r2SCAN+rVV10 run on a-C–H (68 at.% C and 32 at.% H, density 1.914 g/cm³) (remark: a learned potential made the glass) finished: E-modulus = 149 GPa, mean number of nearest neighbours = 3.22, mean bond length = 1.445 Å, formation energy E_f = 0.229 eV/atom, hydrostatic pressure = 4.8 GPa
r2SCAN+rVV10 run on amorphous Si60N30O10 at 2.614 g/cm³ (remark: a learned potential made the glass) finished: E-modulus = 154 GPa, mean number of nearest neighbours = 3.48, mean bond length = 1.960 Å, formation energy E_f = -0.840 eV/atom, hydrostatic pressure = -0.50 GPa
r2SCAN+rVV10 run on a-Si–C–H (27 at.% Si, 63 at.% C and 10 at.% H, density 2.616 g/cm³) (remark: a learned potential made the glass) finished: E-modulus = 251 GPa, mean bond length = 1.757 Å, formation energy E_f = 0.390 eV/atom, hydrostatic pressure = 2.9 GPa
r2SCAN+rVV10 run on a-Si0.58B0.15C0.14N0.13 (density 2.537 g/cm³) (remark: a learned potential made the glass) finished: E-modulus = 166 GPa, mean bond length = 2.028 Å, formation energy E_f = 0.0304 eV/atom, hydrostatic pressure = -1.7 GPa
r2SCAN+rVV10 run on a-Te0.8As0.2 (remark: a learned potential made the glass) finished: E-modulus = 19.2 GPa, mean number of nearest neighbours = 2.37, mean bond length = 2.760 Å, formation energy E_f = 0.125 eV/atom
r2SCAN+rVV10 run on amorphous silicon-boron-hydrogen (20 at.% Si, 60 at.% B and 20 at.% H, density 1.892 g/cm³) (remark: a learned potential made the glass) finished: E-modulus = 113 GPa, mean number of nearest neighbours = 5.38, mean bond length = 1.891 Å, formation energy E_f = 0.180 eV/atom, hydrostatic pressure = -1.4 GPa
r2SCAN+rVV10 run on amorphous C78Si22 at 2.335 g/cm³ (remark: a learned potential made the glass) finished: E-modulus = 218 GPa, mean number of nearest neighbours = 3.39, mean bond length = 1.687 Å, formation energy E_f = 0.538 eV/atom, hydrostatic pressure = -3.6 GPa
r2SCAN+rVV10 run on a-Si0.6O0.07H0.33 (density 1.896 g/cm³) (remark: a learned potential made the glass) finished: E-modulus = 52.8 GPa, mean number of nearest neighbours = 3.79, mean bond length = 2.259 Å, formation energy E_f = -0.131 eV/atom, hydrostatic pressure = 0.97 GPa
r2SCAN+rVV10 run on a-Si–H (51 at.% Si and 49 at.% H, density 1.801 g/cm³) (remark: a learned potential made the glass) finished: E-modulus = 47.5 GPa, mean number of nearest neighbours = 3.99, mean bond length = 2.331 Å, formation energy E_f = 0.158 eV/atom, hydrostatic pressure = 2.4 GPa
r2SCAN+rVV10 run on a-C0.8Si0.13N0.07 (density 2.129 g/cm³) (remark: a learned potential made the glass) finished: E-modulus = 200 GPa, mean number of nearest neighbours = 3.15, mean bond length = 1.570 Å, formation energy E_f = 0.412 eV/atom, hydrostatic pressure = -3.2 GPa
r2SCAN+rVV10 run on amorphous Si53B34H13 at 2.191 g/cm³ (remark: a learned potential made the glass) finished: E-modulus = 124 GPa, mean number of nearest neighbours = 4.72, mean bond length = 2.092 Å, formation energy E_f = 0.193 eV/atom, hydrostatic pressure = -0.018 GPa
r2SCAN+rVV10 run on a-Si0.42N0.53O0.05 (density 2.909 g/cm³) (remark: a learned potential made the glass) finished: E-modulus = 240 GPa, mean bond length = 1.792 Å, formation energy E_f = -1.18 eV/atom, hydrostatic pressure = -6.9 GPa
r2SCAN+rVV10 run on a-Si–C–N–H (36 at.% Si, 16 at.% C, 22 at.% N and 26 at.% H, density 2.189 g/cm³) (remark: a learned potential made the glass) finished: E-modulus = 127 GPa, mean bond length = 1.836 Å, formation energy E_f = -0.395 eV/atom, hydrostatic pressure = -4.1 GPa
r2SCAN+rVV10 run on a-Si–N–H (32 at.% Si, 40 at.% N and 28 at.% H, density 2.031 g/cm³) (remark: a learned potential made the glass) finished: E-modulus = 86.6 GPa, mean bond length = 1.749 Å, formation energy E_f = -0.737 eV/atom, hydrostatic pressure = -1.3 GPa
r2SCAN+rVV10 run on a-Si-N (20 at.% N, balance Si, density 2.248 g/cm³) (remark: a learned potential made the glass) finished: E-modulus = 119 GPa, mean number of nearest neighbours = 3.74, mean bond length = 2.193 Å, formation energy E_f = -0.0898 eV/atom, hydrostatic pressure = -4.1 GPa
r2SCAN+rVV10 run on a-Si0.66N0.34 (density 2.551 g/cm³) (remark: a learned potential made the glass) finished: E-modulus = 165 GPa, mean number of nearest neighbours = 3.65, mean bond length = 2.029 Å, formation energy E_f = -0.470 eV/atom, hydrostatic pressure = -2.3 GPa
r2SCAN+rVV10 run on a-Si–N–H (72 at.% Si, 5 at.% N and 23 at.% H, density 2.150 g/cm³) (remark: a learned potential made the glass) finished: E-modulus = 85.5 GPa, mean number of nearest neighbours = 3.93, mean bond length = 2.282 Å, formation energy E_f = 0.128 eV/atom, hydrostatic pressure = 1.9 GPa
r2SCAN+rVV10 run on amorphous carbon-hydrogen (90 at.% C and 10 at.% H, density 2.588 g/cm³) (remark: a learned potential made the glass) finished: E-modulus = 388 GPa, mean number of nearest neighbours = 3.33, mean bond length = 1.468 Å, formation energy E_f = 0.522 eV/atom, hydrostatic pressure = 9.4 GPa
r2SCAN+rVV10 run on a-Si0.79N0.11B0.1 (density 2.330 g/cm³) (remark: a learned potential made the glass) finished: E-modulus = 123 GPa, mean number of nearest neighbours = 3.84, mean bond length = 2.202 Å, formation energy E_f = 0.106 eV/atom, hydrostatic pressure = -1.2 GPa
r2SCAN+rVV10 run on amorphous Si58B42 at 2.311 g/cm³ (remark: a learned potential made the glass) finished: E-modulus = 141 GPa, mean number of nearest neighbours = 4.62, mean bond length = 2.087 Å, formation energy E_f = 0.305 eV/atom, hydrostatic pressure = -2.7 GPa
r2SCAN+rVV10 run on amorphous N36C35Si29 at 2.783 g/cm³ (remark: a learned potential made the glass) finished: E-modulus = 248 GPa, mean number of nearest neighbours = 3.30, mean bond length = 1.674 Å, formation energy E_f = -0.339 eV/atom, hydrostatic pressure = -3.1 GPa
r2SCAN+rVV10 run on a-Si–C–N–H (20 at.% Si, 26 at.% C, 14 at.% N and 40 at.% H, density 2.172 g/cm³) (remark: a learned potential made the glass) finished: E-modulus = 136 GPa, mean number of nearest neighbours = 3.65, mean bond length = 1.766 Å, formation energy E_f = -0.263 eV/atom, hydrostatic pressure = 2.4 GPa
r2SCAN+rVV10 run on a-B–N–H (54 at.% B, 21 at.% N and 25 at.% H, density 2.542 g/cm³) (remark: a learned potential made the glass) finished: E-modulus = 374 GPa, mean number of nearest neighbours = 4.71, mean bond length = 1.657 Å, formation energy E_f = -0.226 eV/atom, hydrostatic pressure = 18 GPa
r2SCAN+rVV10 run on a-C–H (69 at.% C and 31 at.% H, density 2.209 g/cm³) (remark: a learned potential made the glass) finished: E-modulus = 253 GPa, mean number of nearest neighbours = 3.41, mean bond length = 1.478 Å, formation energy E_f = 0.265 eV/atom, hydrostatic pressure = 8.8 GPa